First-principles data

formula & symmetry & case & theory & remark & result \\
\hline
diamond cubic Si & Fd-3m & Ga on Si's site next to interstitial H, charge 0, Cs symmetry, local vibrational mode: the highest of 2, mainly a stretch of Si-H & r2SCAN & rough, as the stretch pulls hard on its neighbours & harmonic wavenumber 2268 1/cm; ω_harm (64-site cell, 1 k-point) 2220 1/cm; wavenumber ν̃ in the harmonic approximation for ²H on the defect's H site 1619 1/cm \\
β-Si3N4(0001) with NH2 and NH coverages of 6.0 and 6.0 nm⁻² & - & band of the Si-N stretch of NH2 bonded to Si (mixed with the motion of the slab's own bonds; one mode per cell) at the reacting site after the step N-MoF5* + NH3 → N-MoF4(NH2)* + HF (earlier: MoF6 binds at N-H and loses F as HF; one surface proton had also moved), simulation cell of 1.5 nm² & PBEsol & such values missed their lab check in r2SCAN+rVV10; the product may have lower forms; less sure, as it couples to atoms that were held & harmonic wavenumber 836 1/cm \\
α-cristobalite SiO2(101) slab bearing 4.9 single silanols (≡Si-OH) per square nanometer of surface & - & band of the C-C stretch of CH bonded to two C and Hf (mixed with the skeletal bend at HfH bonded to five C, N and O; the lower in wavenumber of 2 such; one mode per cell) at the reacting site after the step O-Hf(C5H5)(NMe2)2* → O-HfH(C5H5)(NMe2)* + MeN=CH2 (earlier: HfCp(NMe2)3 binds at O-H and loses NMe2 as HNMe2), simulation cell of 1.6 nm² & r²SCAN+rVV10 & such values missed their lab check in r2SCAN+rVV10; the product may have lower forms & harmonic wavenumber 1149 1/cm; harmonic wavenumber with deuterium substituted for hydrogen 1089 1/cm \\
hydroxylated (-111) face of monoclinic-phase HfO2 with singly coordinated OH at 2.3 nm⁻² and bridging OH at 2.3 nm⁻² & - & band of the bend of OH bonded to two Hf (the 2nd highest in wavenumber of 3 such; one mode per cell) at the reacting site after the step O-H* + MoO2Cl2 → O-MoO2Cl* + HCl, simulation cell of 1.3 nm² & rev-vdW-DF2 & such values missed their lab check in r2SCAN+rVV10; the product may have lower forms & harmonic wavenumber 872 1/cm \\
hexagonal La2O3 & - & H-H pair (H_i–H_i), charge +2, at a 4-fold site of O, C1 but nearly Cs symmetry, local vibrational mode: the 2nd highest of 6, shared by the defect's H and H & HSE06 at r²SCAN's lattice & - & harmonic wavenumber 3219 1/cm \\
hexagonal GaN & - & O replacing N (O_N), charge +1, C3v symmetry, local vibrational mode: the highest of 2, 2-fold degenerate, in a phonon gap & HSE06 at r²SCAN's lattice & its lab check passed, but had no case like this & harmonic wavenumber 428 1/cm \\
gaseous ClO2 & - & name: chlorine dioxide & ωB97X-D3(BJ) & - & harmonic vibrational frequency of mode 1 of 3 (ascending order) 484 1/cm; harmonic vibrational frequency of mode 2 of 3 (ascending order) 1055 1/cm; harmonic vibrational frequency of mode 3 of 3 (ascending order) 1211 1/cm \\
AlN(10-10), with one NH2 on each top Al and one H on each top N & - & band of the rock of CH3 bonded to N (the highest in wavenumber of 3 such; 3 modes per cell) at the reacting site after the step N-H* + Hf(NMe2)4 → N-Hf(NMe2)3* + HNMe2, 0.9 nm² cell & r²SCAN+rVV10 & noisy force constants; the product may have lower forms & harmonic vibrational frequency (intensity-weighted average) 1260 1/cm; harmonic wavenumber with deuterium substituted for hydrogen 1142 1/cm \\
cubic C & Fd-3m & O interstitial (O_i), charge 0, C2 symmetry, local vibrational mode: the highest of 2 found about its light atoms, an asymmetric C-O-C stretch & HSE06 at r²SCAN's lattice & - & harmonic wavenumber 1974 1/cm \\
4H-SiC(000-1), with one H on each top C atom & - & band of the C-H stretch of CH bonded to three Si (12 modes per cell), 1.0 nm² cell & r²SCAN+rVV10 & - & harmonic vibrational frequency (intensity-weighted average) 2986 1/cm; anharmonic frequency (Morse estimate) 2854 1/cm; harmonic wavenumber with deuterium substituted for hydrogen 2190 1/cm \\
gaseous GeOI & - & name: iodooxogermanium & ωB97X-D3(BJ) & - & harmonic vibrational frequency of mode 1 of 3 (ascending order) 128 1/cm; harmonic vibrational frequency of mode 2 of 3 (ascending order) 234 1/cm; harmonic vibrational frequency of mode 3 of 3 (ascending order) 912 1/cm \\
alpha-Al2O3 & - & H-La pair (H_i–La_Al), charge -1, C1 symmetry, local vibrational mode: the 3rd highest of 3 & HSE06 at r²SCAN's lattice & - & ω_harm (80-site cell, 1 k-point) 1209 1/cm \\